Computed values

BeNi (#123), neutral antisite Be on the Ni sublattice, (001)-oriented, in-plane biaxial strain of -0.8%, supercell size 32 atoms; PBEsol; average outward displacement of the defect's nearest neighbors: 0.005 angstrom; maximum atomic displacement in the host lattice: 0.032 angstrom
CaAu5 (F-43m), neutral Ca vacancy, 24-atom cell; PBEsol; average outward displacement of the defect's nearest neighbors: -0.034 angstrom; maximum atomic displacement in the host lattice: 0.397 angstrom
ordered W0.5Mo0.5S1.5Te0.5 (#156), neutral antisite Mo on the W sublattice, 24 atoms per supercell; r2SCAN+D3(BJ); average outward displacement of the defect's nearest neighbors: 0.004 angstrom; maximum atomic displacement in the host lattice: 0.008 angstrom
BeSe (P63mc), neutral Be vacancy, under -3% of biaxial strain in the (0001) plane, 36-atom cell; PBEsol; average outward displacement of the defect's nearest neighbors: -0.065 angstrom; maximum atomic displacement in the host lattice: 0.110 angstrom
ordered Ta0.8Nb0.2N (#187), neutral N vacancy (site 3 of 3), 40 atoms per supercell; PBEsol; average outward displacement of the defect's nearest neighbors: 0.009 angstrom; maximum atomic displacement in the host lattice: 0.020 angstrom
CoAl (C2/m), neutral Al vacancy, 36-atom cell; PBEsol; average outward displacement of the defect's nearest neighbors: -0.027 angstrom; maximum atomic displacement in the host lattice: 0.074 angstrom
Mg2HfSiO6 (#146), neutral antisite Mg on the Si sublattice, 40 atoms per supercell; PBEsol; average outward displacement of the defect's nearest neighbors: 0.208 angstrom; maximum atomic displacement in the host lattice: 0.247 angstrom
Sr3Mg3N4 (P2/m), neutral Mg vacancy (10-fold site), 30-atom cell; PBE; average outward displacement of the defect's nearest neighbors: 0.295 angstrom; maximum atomic displacement in the host lattice: 0.296 angstrom
ordered InP0.75Sb0.25 (#215), neutral antisite Sb on the P sublattice, 32 atoms per supercell; r2SCAN; average outward displacement of the defect's nearest neighbors: 0.198 angstrom; maximum atomic displacement in the host lattice: 0.199 angstrom
MgLaAuAl (F-43m), neutral La-on-Al antisite, 32-atom cell; PBE; average outward displacement of the defect's nearest neighbors: 0.148 angstrom; maximum atomic displacement in the host lattice: 0.184 angstrom
ordered Ga0.5Al0.5N (#156), neutral N vacancy (next to 4 Al), (0001)-oriented, in-plane biaxial strain of +1.6%, supercell size 32 atoms; PBEsol; average outward displacement of the defect's nearest neighbors: -0.018 angstrom; maximum atomic displacement in the host lattice: 0.093 angstrom
ordered Hf1.5Zr1.5AlN (#38), neutral antisite Hf on the Zr sublattice (14-fold site), 30 atoms per supercell; PBEsol; average outward displacement of the defect's nearest neighbors: -0.021 angstrom; maximum atomic displacement in the host lattice: 0.022 angstrom
WO2 (P63/mmc), neutral O vacancy, 24-atom cell; rev-vdW-DF2; average outward displacement of the defect's nearest neighbors: -0.014 angstrom; maximum atomic displacement in the host lattice: 0.016 angstrom
tetratantalum hafnium pentacarbide (HfTa4C5) (#12), neutral C vacancy (next to 6 Ta), 30 atoms per supercell; PBEsol; average outward displacement of the defect's nearest neighbors: 0.084 angstrom; maximum atomic displacement in the host lattice: 0.092 angstrom
CaCu5-type LaCu5 (#191), neutral Cu vacancy (6-fold site), 36 atoms per supercell; r2SCAN; average outward displacement of the defect's nearest neighbors: 0.019 angstrom; maximum atomic displacement in the host lattice: 0.176 angstrom
Sb2Se2Te (#160), neutral Se vacancy (6-fold site), 35 atoms per supercell; PBE+D3(BJ); average outward displacement of the defect's nearest neighbors: -0.141 angstrom; maximum atomic displacement in the host lattice: 0.340 angstrom
Zr2CS MAX phase (P63/mmc), neutral Zr vacancy, 32-atom cell; r2SCAN; average outward displacement of the defect's nearest neighbors: 0.125 angstrom; maximum atomic displacement in the host lattice: 0.125 angstrom
RuRhAl (#107), neutral antisite Rh on the Ru sublattice, 27 atoms per supercell; PBE; average outward displacement of the defect's nearest neighbors: 0.022 angstrom; maximum atomic displacement in the host lattice: 0.058 angstrom
titanium arsenide (TiAs) (#194), neutral As vacancy (site 2 of 2), 32 atoms per supercell; PBE; average outward displacement of the defect's nearest neighbors: 0.118 angstrom; maximum atomic displacement in the host lattice: 0.132 angstrom
elpasolite dipotassium sodium hexafluoroaluminate, neutral K vacancy, 40 atoms per supercell; r2SCAN; average outward displacement of the defect's nearest neighbors: 0.092 angstrom; maximum atomic displacement in the host lattice: 0.109 angstrom
Cu4TiP2As2 (P4/mmm), neutral As-on-Ti antisite, 36-atom cell; PBEsol; average outward displacement of the defect's nearest neighbors: 0.056 angstrom; maximum atomic displacement in the host lattice: 0.091 angstrom
MgZn5O6 (#157), neutral O vacancy (site 2 of 3), 36 atoms per supercell; PBE; average outward displacement of the defect's nearest neighbors: -0.186 angstrom; maximum atomic displacement in the host lattice: 0.214 angstrom
Nb3C2I (P-3m1), neutral I-on-Nb antisite (6-fold site), 24-atom cell; PBEsol; average outward displacement of the defect's nearest neighbors: 0.004 angstrom; maximum atomic displacement in the host lattice: 0.090 angstrom
Zr2Fe (#140), neutral Fe vacancy, 24 atoms per supercell; r2SCAN; average outward displacement of the defect's nearest neighbors: 0.033 angstrom; maximum atomic displacement in the host lattice: 0.050 angstrom
magnesium metatitanate (MgTiO3) (#12), neutral O vacancy (3-fold site), 30 atoms per supercell; r2SCAN; average outward displacement of the defect's nearest neighbors: 0.113 angstrom; maximum atomic displacement in the host lattice: 0.150 angstrom
TaMoS2Se2 (P3m1), neutral Ta vacancy, 24-atom cell; PBE+D3(BJ); average outward displacement of the defect's nearest neighbors: 0.020 angstrom; maximum atomic displacement in the host lattice: 0.149 angstrom
MgIrAl2 (#225), neutral antisite Mg on the Al sublattice, 32 atoms per supercell; PBE; average outward displacement of the defect's nearest neighbors: 0.043 angstrom; maximum atomic displacement in the host lattice: 0.074 angstrom
rutile-type iridium dioxide, neutral Ir vacancy, 24 atoms per supercell; r2SCAN; average outward displacement of the defect's nearest neighbors: 0.104 angstrom; maximum atomic displacement in the host lattice: 0.144 angstrom
ordered Sn0.5Ge0.25Si0.25 (#160), neutral antisite Si on the Sn sublattice (next to 1 Si and 3 Sn), 28 atoms per supercell; PBE; average outward displacement of the defect's nearest neighbors: -0.188 angstrom; maximum atomic displacement in the host lattice: 0.203 angstrom
3R graphite (carbon), neutral lattice vacancy, 32 atoms per supercell; rev-vdW-DF2; average outward displacement of the defect's nearest neighbors: 0.028 angstrom; maximum atomic displacement in the host lattice: 0.029 angstrom
KAgTe (P4/nmm), neutral Te-on-Ag antisite, 24-atom cell; PBEsol; average outward displacement of the defect's nearest neighbors: 0.224 angstrom; maximum atomic displacement in the host lattice: 0.627 angstrom
Bi2Te2Se (#166), neutral Bi vacancy, 35 atoms per supercell; PBE+D3(BJ); average outward displacement of the defect's nearest neighbors: 0.012 angstrom; maximum atomic displacement in the host lattice: 0.120 angstrom